{"formula": "orthorhombic PbCd₄Se₅", "sg": "No. 44", "xc": "DFT (PBE)", "hole mass (harmonic mean over directions) [m_e]": 2.158}
{"formula": "orthorhombic SiO₂", "sg": "No. 46", "case": "+2.25% biaxial strain parallel to (100)", "xc": "DFT (PBE)", "remark": "doubtful", "hole mass (harmonic mean over directions) [m_e]": 3.548}
{"formula": "KGaSiO4", "sg": "P63", "xc": "WC", "hole mass (harmonic mean over directions) [m_e]": 2.485}
{"formula": "hexagonal ZrSi₂C₃", "sg": "No. 186", "xc": "DFT (PBEsol)", "hole mass (harmonic mean over directions) [m_e]": 0.297}